DFT results

RuCu2Ag (P3m1) was studied in PBEsol+SOC, where its density of states within about 0.2 eV of the Fermi level equals 0.824 states/eV per atom.
Mg3Rh3Ge (R-3m) was studied in r2SCAN meta-GGA, where its density of states within about 0.2 eV of the Fermi level equals 0.170 states/eV per atom.
Within MS2, HfRu3B (Pm-3m) is found to have a density of states within about 0.2 eV of the Fermi level of 0.383 states/eV per atom.
Mo2PtNi (Pmm2) (on the lattice of Mo2PtAg) was studied in HSE06 hybrid DFT, where its density of states within about 0.2 eV of the Fermi level equals 0.572 states/eV per atom and its mean Fermi velocity equals 4.434 10⁵ m/s.
Within MS2, Mg2NiPd (Fm-3m) is found to have a density of states within about 0.2 eV of the Fermi level of 0.525 states/eV per atom and a mean Fermi velocity of 5.426 10⁵ m/s.
Within DFT-LDA, Cd2AgZn (Pm) is found to have a density of states within about 0.2 eV of the Fermi level of 0.244 states/eV per atom.
Within r2SCAN-L, MgZr2C (R3m) is found to have a density of states within about 0.2 eV of the Fermi level of 0.706 states/eV per atom and a mean Fermi velocity of 2.952 10⁵ m/s.
MgMnPd4Au2N2 (I4/mmm) was studied in HISS (remark: not the ground state), where its density of states within about 0.2 eV of the Fermi level equals 0.168 states/eV per atom, its spin polarisation near the Fermi level equals -3.41 % and its largest spin moment on one atom equals 3.706 μB.
Within DFT (PBEsol), CaMgAl4 (F-43m) is found to have a density of states within about 0.2 eV of the Fermi level of 0.442 states/eV per atom, a shear modulus (Hill average) of 26.43 GPa, a Young's modulus (Hill average) of 69.30 GPa, an elastic constant C11 of 102.5 GPa, an elastic constant C12 of 40.27 GPa and an elastic constant C44 of 23.69 GPa.
Within DFT-LDA, Y2VIr3 (R-3m) is found to have a density of states within about 0.2 eV of the Fermi level of 0.595 states/eV per atom.
Within DFT (PBEsol), NiGe (I41/amd) is found to have a density of states within about 0.2 eV of the Fermi level of 0.712 states/eV per atom, a mean Fermi velocity of 3.752 10⁵ m/s, a Drude plasma energy (mean over directions) of 5.566 eV, a Drude plasma energy (in the basal plane) of 5.934 eV, a Drude plasma energy (along c) of 4.744 eV and a resistivity times mean free path, ρλ (mean over directions) of 7.723 10⁻¹⁶ Ω m².
Ta2ZrSi2C5 (P3m1) was studied in DFT-LDA, where its density of states within about 0.2 eV of the Fermi level equals 0.344 states/eV per atom.
MgHfIrAl (F-43m) was studied in r2SCAN meta-GGA, where its density of states within about 0.2 eV of the Fermi level equals 0.176 states/eV per atom and its mean Fermi velocity equals 3.123 10⁵ m/s.
CuSiO3 (R-3) was studied in DFT (PBEsol), where its density of states within about 0.2 eV of the Fermi level equals 0.544 states/eV per atom, its spin polarisation near the Fermi level equals -99.65 % and its largest spin moment on one atom equals 0.631 μB.
delafossite RhPdO2 (uniaxially strained by -2% along [11-20]) was studied in DFT (PBEsol), where its density of states within about 0.2 eV of the Fermi level equals 0.165 states/eV per atom, its mean Fermi velocity equals 5.321 10⁵ m/s, its energy relative to the unstrained cell equals 1.952 meV/atom and its uniaxial stress, positive in tension equals -2.795 GPa.
Within SOGGA, ordered Ti0.5Zr0.5Zn (Fm-3m) is found to have a density of states within about 0.2 eV of the Fermi level of 0.337 states/eV per atom, a shear modulus (Hill average) of 53.37 GPa, a Young's modulus (Hill average) of 140.1 GPa, an elastic constant C11 of 154.8 GPa, an elastic constant C12 of 109.9 GPa and an elastic constant C44 of 94.14 GPa.
ordered Sn0.375Si0.125Ge0.5 (Cm) (uniaxial ε_[001] = +3%, ε⊥ = 0) was studied in vdW-DF3-opt2, where its density of states within about 0.2 eV of the Fermi level equals 0.114 states/eV per atom.
Within DFT-LDA, TiCuGaAl (Pmmm) (on the lattice of HfCuGaAl) is found to have a density of states within about 0.2 eV of the Fermi level of 0.466 states/eV per atom and a mean Fermi velocity of 4.508 10⁵ m/s.
PbGeTe4 (I422) (+0.5% isotropic strain within the (001) plane) was studied in r2SCAN+SOC, where its density of states within about 0.2 eV of the Fermi level equals 0.134 states/eV per atom, its energy relative to the unstrained cell equals 0.393 meV/atom and its mean in-plane stress, positive in tension equals 0.417 GPa.
Na2TiCrSe4 (P2/m) was studied in DFT (PBEsol) (remark: doubtful), where its density of states within about 0.2 eV of the Fermi level equals 0.435 states/eV per atom.
CuAlSn2O6 (R3) (pressurized to 16 GPa) was studied in r2SCAN meta-GGA, where its density of states within about 0.2 eV of the Fermi level equals 0.554 states/eV per atom.
Within DFT (PBEsol), Tl2PBi (I-42d) (on the lattice of In2PBi) is found to have a density of states within about 0.2 eV of the Fermi level of 0.106 states/eV per atom.
Within AM05, CdSe (Fm-3m) (-1% biaxial strain in the (001) plane) is found to have a density of states within about 0.2 eV of the Fermi level of 0.290 states/eV per atom and a mean Fermi velocity of 4.180 10⁵ m/s.
Within vdW-DF3-opt1, ε1-Cu3Ge (Pmmn) is found to have a density of states within about 0.2 eV of the Fermi level of 0.279 states/eV per atom.
Within MS-B86bl, TiPt5 (Cmmm) is found to have a density of states within about 0.2 eV of the Fermi level of 0.817 states/eV per atom.
V2MoRu (P4/mmm) (keeping the Nb2MoRu lattice) was studied in vdW-DF2, where its density of states within about 0.2 eV of the Fermi level equals 0.794 states/eV per atom and its mean Fermi velocity equals 3.145 10⁵ m/s.
Within PBEsol+U, Gd2Ni2GeSi (P-6m2) is found to have a density of states within about 0.2 eV of the Fermi level of 0.973 states/eV per atom, a spin polarisation near the Fermi level of -14.66 % and a largest spin moment on one atom of 7.088 μB.
HgZnPb2As4 (I-4) was studied in DFT (PBEsol), where its density of states within about 0.2 eV of the Fermi level equals 0.117 states/eV per atom.
Within MS0, SrLuZn2Si2 (P-3m1) (keeping the SrLaZn2Si2 lattice) is found to have a density of states within about 0.2 eV of the Fermi level of 0.421 states/eV per atom.
CaCuP (P63/mmc) was studied in r2SCAN-L (remark: doubtful: the average over energy may be far from the value at the Fermi level itself, and can even change the other way), where its density of states within about 0.2 eV of the Fermi level equals 0.087 states/eV per atom.
In2N (P63mc) was studied in HSE06 hybrid DFT, where its density of states within about 0.2 eV of the Fermi level equals 0.192 states/eV per atom.
Within LDA+U, CaSrSb2As2 (Pm) is found to have a density of states within about 0.2 eV of the Fermi level of 0.277 states/eV per atom.